Computed values

GaP (F-43m) with Te replacing 1.56% of the P atoms (3.9×10²⁰ cm⁻³) (non-SOC calculation, ordered array of neutral impurities, host at its undoped r2SCAN lattice constants) was studied in DFT-r2SCAN (remark: the same calculation in HSE06 missed its lab check), where its rigid-band electron optical effective mass of the undoped host at equal carrier density equals 0.396 m_0 and its unscreened plasma energy of the undoped host in the rigid-band approximation at the same electron concentration equals 1.16 eV.
anatase TiO2 (I41/amd) with H/(H+O) = 1.56% (9.1×10²⁰ cm⁻³) (non-SOC calculation, ordered array of neutral impurities, host at its undoped r2SCAN lattice constants) was studied in TASK on r2SCAN geometries (remark: the same calculation in HSE06 missed its lab check), where its rigid-band electron optical effective mass of the undoped host at equal carrier density equals 0.911 m_0 and its unscreened plasma energy of the undoped host in the rigid-band approximation at the same electron concentration equals 1.18 eV.
GaP:Se (F-43m, [Se] = 1.5×10²¹ cm⁻³, 6.25% of the P sublattice) (non-SOC calculation, ordered array of neutral impurities, host at its undoped r2SCAN lattice constants) was studied in TASK on r2SCAN geometries (remark: the same calculation in HSE06 missed its lab check), where its rigid-band electron optical effective mass of the undoped host at equal carrier density equals 0.399 m_0 and its unscreened plasma energy of the undoped host in the rigid-band approximation at the same electron concentration equals 2.31 eV.
AlP:Cd (F-43m, [Cd] = 1.5×10²¹ cm⁻³, 6.25% of the Al sublattice) (non-SOC calculation, ordered array of neutral impurities, host at its undoped r2SCAN lattice constants) was studied in LAK on r2SCAN geometries (remark: the same calculation in HSE06 missed its lab check), where its rigid-band optical mass of the undoped host at the same hole density equals 0.692 m_0 and its unscreened intraband plasma energy ħω_p of the dopant-free host with the Fermi level rigidly shifted to the same hole density equals 1.74 eV.
Within DFT-r2SCAN, cubic BN (F-43m) with O on 3.12% of the N sites (2.7×10²¹ cm⁻³) (periodic array of neutral dopants, at the undoped r2SCAN lattice, no spin-orbit coupling) (remark: the same calculation in HSE06 missed its lab check) is found to have a rigid-band electron optical effective mass of the undoped host at equal carrier density of 0.442 m_0 and an unscreened plasma energy of the undoped host in the rigid-band approximation at the same electron concentration of 2.88 eV.
Within HSE06 on r2SCAN geometries, AlSb (F-43m) with Ge on 3.12% of the Sb sites (5.4×10²⁰ cm⁻³) (periodic array of neutral dopants, at the undoped r2SCAN+rVV10 lattice, no spin-orbit coupling) (remark: this method missed its lab check) is found to have a rigid-band optical mass of the undoped host at the same hole density of 0.413 m_0 and an unscreened intraband plasma energy ħω_p of the dopant-free host with the Fermi level rigidly shifted to the same hole density of 1.34 eV.
Within LAK on r2SCAN geometries, GaP (F-43m) with Mg replacing 3.12% of the Ga atoms (7.7×10²⁰ cm⁻³) (non-SOC calculation, ordered array of neutral impurities, host at its undoped r2SCAN lattice constants) (remark: the same calculation in HSE06 missed its lab check) is found to have a rigid-band optical mass of the undoped host at the same hole density of 0.486 m_0 and an unscreened intraband plasma energy ħω_p of the dopant-free host with the Fermi level rigidly shifted to the same hole density of 1.48 eV.
Within r2SCAN on r2SCAN+rVV10 geometries, substitutionally doped 2H-WS2 (P63/mmc, I on S, site fraction 6.25%, N_I = 2.3×10²¹ cm⁻³) (bulk layered material, ordered neutral dopants, lattice constants fixed at pristine r2SCAN+rVV10 values, SOC neglected) (remark: the same calculation in HSE06 missed its lab check; the sampled k-points may miss some valleys) is found to have an optical effective mass of the undoped host with the same number of electrons added in a jellium background of 0.640 m_0 and an unscreened plasma frequency of the undoped host with the same number of electrons in a jellium background of 2.23 eV.
substitutionally doped 2H-MoSe2 (P63/mmc, Sb on Se, site fraction 6.25%, N_Sb = 2.0×10²¹ cm⁻³) (bulk layered material, ordered neutral dopants, lattice constants fixed at pristine r2SCAN+rVV10 values, SOC neglected) was studied in r2SCAN on r2SCAN+rVV10 geometries (remark: the same calculation in HSE06 missed its lab check; the sampled k-points may miss some valleys), where its hole optical effective mass (undoped host, same hole concentration, jellium background) equals 1.07 m_0 and its unscreened plasmon energy of the undoped host at matched hole density in a homogeneous neutralizing background equals 1.61 eV.
Within LAK on r2SCAN geometries, cubic SrTiO3 (Pm-3m) with Y on 6.25% of the Sr sites (1.0×10²¹ cm⁻³) (periodic array of neutral dopants, at the undoped r2SCAN lattice, no spin-orbit coupling) (remark: the same calculation in HSE06 missed its lab check; forms that distort the whole host were lower) is found to have a rigid-band electron optical effective mass of the undoped host at equal carrier density of 0.769 m_0 and an unscreened plasma energy of the undoped host in the rigid-band approximation at the same electron concentration of 1.37 eV.
BAs (F-43m) with Sn on 1.56% of the B sites (5.7×10²⁰ cm⁻³) (periodic array of neutral dopants, at the undoped r2SCAN lattice, no spin-orbit coupling) was studied in HSE06 on r2SCAN geometries (remark: this method missed its lab check), where its rigid-band electron optical effective mass of the undoped host at equal carrier density equals 0.325 m_0 and its unscreened plasma energy of the undoped host in the rigid-band approximation at the same electron concentration equals 1.56 eV.
Within DFT-r2SCAN, GaP (F-43m) with Si replacing 1.56% of the P atoms (3.9×10²⁰ cm⁻³) (non-SOC calculation, ordered array of neutral impurities, host at its undoped r2SCAN lattice constants) (remark: the same calculation in HSE06 missed its lab check) is found to have a rigid-band optical mass of the undoped host at the same hole density of 0.440 m_0 and an unscreened intraband plasma energy ħω_p of the dopant-free host with the Fermi level rigidly shifted to the same hole density of 1.10 eV.
Within TASK on r2SCAN geometries, cubic BN (F-43m) with Ge on 1.56% of the B sites (1.3×10²¹ cm⁻³) (periodic array of neutral dopants, at the undoped r2SCAN lattice, no spin-orbit coupling) (remark: the same calculation in HSE06 missed its lab check) is found to have a rigid-band electron optical effective mass of the undoped host at equal carrier density of 0.397 m_0 and an unscreened plasma energy of the undoped host in the rigid-band approximation at the same electron concentration of 2.15 eV.